DFT results

HSE06 on r2SCAN geometries predicts that InGaZnO₄:Hf (R3m, 11.1% substitution on the Ga site, [Hf] = 1.4×10²¹ cm⁻³) (crystal with Ga and Zn in separate layers, periodic array of neutral dopants, at the undoped r2SCAN lattice, no spin-orbit coupling) (remark: this method missed its lab check) has a Fermi level above the valence band edge of 4.287 eV, a rise of the absorption edge of 1.304 eV, an optical effective mass of the electrons of 0.449 m_e and a unscreened plasma energy of 2.05 eV.
RPBE//rev-vdW-DF2 gives RhCl(ads) on O-precovered Rh(211) with an O areal density of 7.5 × 10^14 cm⁻² (1.07 nm² cell) (remark: the same calculation in rev-vdW-DF2 missed its lab check on clean surfaces; the layer rearranges into a higher form than its reference, and a lower one may exist) a formation energy (against Rh(s), HCl(g) and H2(g)) of -0.16 eV and a change in adsorption energy from the clean surface (positive if weaker) of 0.60 eV.
DLPNO-CCSD(T)/CBS//B3LYP-D4 plus ωB97M-V/SMD solvation gives the breaking of the Si-N bond by OH⁻(aq) in SiN_x modeled as the cluster Si(NH₂)(OH)₂-NH₂ (3 further explicit waters, etchant at 1 mol/L, associative path) (remark: this method missed its lab check; ωB97M-V's Si-N barriers are far below those from measured etch rates) a Gibbs energy barrier at 25 °C (largest rise from the reactants or any minimum reached first) of 51.6 kJ/mol and a log10 of the Eyring rate per bond in s⁻¹ (25 °C, 1 mol/L of etchant) of 3.8.
rev-vdW-DF2 predicts that the sublimation ZnCl2(s) → ZnCl2(g) (framework structure, space group P21/c, 12 formula units per primitive cell) (remark: this method missed its lab check on differences between like compounds; probably too high, as the crystal has no thermal expansion or disorder) has a sublimation entropy at 298 K and 1 bar of 165 J/(mol K).
TASK on r2SCAN geometries predicts that Zr-doped ZnO (P63mc, 2.08% of Zn sites substituted, 8.8×10²⁰ cm⁻³) (periodic array of neutral dopants, at the undoped r2SCAN lattice, no spin-orbit coupling) (remark: not checked against measurements) has a shift of the valence band edge on doping (aligned at the host's cores) of -0.005 eV, a spectral weight kept by the valence band edge of 86 %, a share of the valence band edge on Zr of 0.1 %, a shift of the conduction band edge on doping (aligned at the host's cores) of -0.084 eV, a spectral weight kept by the conduction band edge of 98 % and a share of the conduction band edge on Zr of 0.8 %.
r2SCAN meta-GGA gives an O atom (bonded to 2 In and 2 Zn; 3.85 Å from the defect) at interstitial H (charge -1; as a hydroxyl; nearest metals Zn at 2.5 Å, Zn at 2.5 Å, In at 2.6 Å, Ga at 2.7 Å and Ga at 2.9 Å) in amorphous InGaZnO₄ with a low mass density of 5.53 g cm⁻³ (remark: not checked against measurements; a learned potential made the glass; metals trap two of the electrons, and in HSE06 such forms are almost never as stable as charge +1; without the cell's charged background, about 0.2 eV higher per unit of positive charge; with the core hole its sign may differ) an initial-state O 1s binding-energy shift (relative to its element's mean in the defect-free film) of 0.39 eV and an initial-state O 1s binding-energy shift (relative to the same atom without the defect) of 0.23 eV.
PBEsol (partly with r2SCAN force constants) + T-matrix and Boltzmann transport predicts that interstitial copper (Cuᵢ) in zinc-blende indium phosphide (charge +1, no free-carrier scattering, 1e20 defects/cm³) (remark: the same calculation in r2SCAN missed its lab check on dopants that give free carriers; the defect's scattering is probably a little low; rough, as an atom is too loosely held to be harmonic) has a reduction of the lattice thermal conductivity at 300 K of 58 % and an added thermal resistivity at 300 K of 28 m K/kW.
transition-state theory on HSE06-D3(BJ)//r2SCAN+rVV10 gives the reaction N-H* + MoO2Cl2 → N-MoO2Cl* + HCl at a full inhibitor layer of hexafluoroacetylacetone (enol) (bound by Hhfac + NH2* → C5HO2F6* + NH3; 1.7 per nm²) on a-Si₃N₄ with an areal density of 4.3 per nm² for NH₂ and 4.3 per nm² for NH (1.16 nm² cell, gas at 10 Pa) (remark: not checked against measurements; its edge-sharing tetrahedra may be unusually reactive; one patch of a glass that a learned potential made; the slab has a lower form; with estimated vibrations) a log10 of the net rate per site in s⁻¹, ignoring competing reactions (250 °C) of -6.2, a log10 of the net rate per site in s⁻¹, ignoring competing reactions (400 °C) of -5.1 and a log10 of the net rate per site in s⁻¹, ignoring competing reactions (550 °C) of -4.3.
ωB97M-V/SMD//B3LYP-D4 with 12 explicit outer waters and a learned potential's vibrations gives the aqueous conversion of [CoF5(OH)]³⁻ (octahedral, quintet) to [CoF5(OH)]³⁻ (octahedral, singlet) (remark: not checked against measurements; unsure by about 10 kJ/mol; a species may have a lower form) a standard Gibbs energy change at 25 °C of 2.0 kJ/mol.
HSE06 on r2SCAN+rVV10 geometries gives an unsupported 6-cation-layer (010) slab cleaved from ferroelectric o-Hf₀.₅Zr₀.₅O₂ (Pca21) (polar axis c, Hf and Zr in alternate planes, with 3 H2O taken up on each face per 27 Å² cell) (remark: not checked against measurements; some molecules are loosely bound and turn easily; sensitive to the arrangement of H) a magnitude of the difference between its faces' vacuum levels of 0.01 eV and a change in ionisation energy from the bare film (from the bulk band edge, mean of both faces) of -1.34 eV.
transition-state theory on rev-vdW-DF2//r2SCAN+rVV10 gives the reaction [C2H3O2]* + Ru(acac)3 → acac* + [C2H3O2]Ru(acac)2 (Ru(acac)3 = tris(acetylacetonato)ruthenium) at a full inhibitor layer of acetic acid (bound by AcOH + OH* → C2H3O2* + H2O; 3.4 per nm²), less one molecule per cell, on amorphous SiO₂ with 4.1×10¹⁴ OH/cm² (1.45 nm² cell, gas at 10 Pa) (remark: not checked against measurements; crowded by its periodic images; one patch of a glass that a learned potential made; the slab has a lower form; with estimated vibrations) a log10 of the net rate per site in s⁻¹, ignoring competing reactions (150 °C) of -20.9, a log10 of the net rate per site in s⁻¹, ignoring competing reactions (250 °C) of -17.8 and a log10 of the net rate per site in s⁻¹, ignoring competing reactions (350 °C) of -15.7.
r2SCAN+rVV10//rev-vdW-DF2 predicts that the reaction CH3C(N)CHO* + O* → CH3C(N)CO* + OH* on Cu(111) (remark: the same calculation in rev-vdW-DF2 missed its lab check) has an activation barrier from the separately adsorbed reactants of 1.34 eV.
transition-state theory on HSE06-D3(BJ)//r2SCAN+rVV10 predicts that the etch step (*Ge)2(*GeH)Si(OH) + H2O(g) → (*Ge)(*GeH)Si(OH)2 + *GeH (H2O breaking the Si-Ge back bond) on (100)-oriented Si₀.₅Ge₀.₅ with a 2×1 surface whose dimer atoms each carry one H (at the Si that starts bonded to O at 1.66, Ge at 2.39, Ge at 2.39 and Ge at 2.46 Å, whose 2.39 Å bond breaks, 1.22 nm² cell) (remark: r2SCAN+rVV10 missed its lab check on barriers; one random arrangement of the alloy) has a log10 of the rate of crossing the barrier in s⁻¹ (from the gas at 1 Torr, per free site, 25 °C) of -14.7, a log10 of the rate of crossing the barrier in s⁻¹ (from the gas at 1 Torr, per free site, 250 °C) of -7.5, a log10 of the rate of crossing the barrier in s⁻¹ (from the gas at 1 Torr, per free site, 600 °C) of -3.5, a log10 of the rate constant of crossing the barrier in s⁻¹ (from the adsorbed state, 25 °C) of -12.4, a log10 of the rate constant of crossing the barrier in s⁻¹ (from the adsorbed state, 250 °C) of -2.1 and a log10 of the rate constant of crossing the barrier in s⁻¹ (from the adsorbed state, 600 °C) of 3.4.
CCSD(T)//PBE0-D3(BJ) gives the gas-phase reaction WI3 → WI2 + I a bond dissociation enthalpy at 298 K of 293.2 kJ/mol.
r2SCAN meta-GGA predicts that O_i defect in amorphous In-Ga-Zn oxide, cation ratio In:Ga:Zn = 1:2:1 (at a site where it rests at charge 0 as a peroxide ion, with O bonded to Ga at 1.91 Å, Ga at 2.11 Å, and O bonded to Ga at 1.95 Å, Zn at 2.03 Å) (remark: a learned potential made the glass; not checked against measurements, and a related check on crystals missed; the RPA puts such levels lower in energy; one site in one model; includes a lasting rearrangement of the glass) has a transition level below conduction band (0/-2) of 0.80 eV.
ωB97M-V/C-PCM//B3LYP-D4 predicts that the aqueous cleavage of the Ti-N bond of Ti(OH)3-NH2 (a cluster model of the oxidised surface of a nitride of Ti) by H3PO4 (3 further explicit waters, etchant at 1 mol/L, a path on which the metal first binds the new group) (remark: this method missed its lab check; includes the metal's uptake of water; the metal may hold too few waters) has a Gibbs energy of the product complex relative to the separated reactants (25 °C) of -64.4 kJ/mol.